Simulation summary

formula  symmetry  case  functional  result
La4CoSi  P-1  -  r²SCAN  mean La Bader volume 29.7 Å³; mean Co Bader volume 22.2 Å³; mean Si Bader volume 35.2 Å³
Cu2 Ga1 S1 Se2  Cc  -  r²SCAN  occupied Se 4p band center relative to the Fermi level -3.36 eV; n(S 3p) per atom summed over filled states 4.8; occupied S 3p band center relative to the Fermi level -3.83 eV
Bi2 Ra1 Sr2  P-3m1  -  r²SCAN+rVV10 shifted to the HSE06 gap  ordinary index no at 589 nm (E ⊥ c) 3.74; index of refraction for c-polarized light (589 nm) 4.42
Ir2 O7 Pr2  Fd-3m  Mössbauer hyperfine parameters of 193Ir  r²SCAN  isomeric shift of iridium referred to Ir metal -1.29 mm/s
BaPtSbO6  P312  -  r²SCAN  ħω_p 0.31 eV; root-mean-square Fermi velocity 0.83 ×10⁵ m/s; ρλ 452 ×10⁻¹⁶ Ω m²; ωp,min 0.23 eV; highest plasma frequency ωp in any direction 0.35 eV; ρλ product along the best axis 381 ×10⁻¹⁶ Ω m²
Co1 Pd1  R-3m  -  r²SCAN  d(log moment)/d(log volume) 0.19; bulk modulus (K) 193 GPa
K2RuONBr5  Pnma  -  r²SCAN+rVV10  energy separation between the two highest valence bands 0.00 eV
Al1 Ba5 O11 Pd2  Pnma  -  r²SCAN  E_form -2.25 eV atom⁻¹
As2 Mn3  Cmc21  -  r²SCAN  E_form -0.40 eV atom⁻¹
Br3 In1 Sn1  R-3  -  r²SCAN+rVV10  theoretical min. direct gap 2.68 eV; theoretical band gap with SOC 2.47 eV
Al4 Li3 Rh2  P-3m1  -  r²SCAN  mean atomic volume 13.7 A^3/atom
Al5 Co1 Ru4  P4/mmm  -  r²SCAN  g(EF) 0.69 per eV per atom